r2SCAN+DMFT on the frontier bands at 600 K, paramagnetic run on NbCaSe3 (R-3, No. 148), bands: r2scan, kelvin: 600 finished: computed electronic gap of the paramagnetic phase from dynamical mean-field theory applied to the frontier bands = 0.0 eV, long-lived local moment along one axis from paramagnetic DMFT on the frontier bands = 0.8 μ_B
r2SCAN run on SnAlF7 (P3_121, No. 152) finished: average discharge voltage to a 1.5 V cutoff vs. Li metal = 3.13 V, specific capacity Q for Li at potentials ≥ 1.5 V = 385 mAh/g, volume expansion on discharge to 1.5 V vs. Li metal = 20 %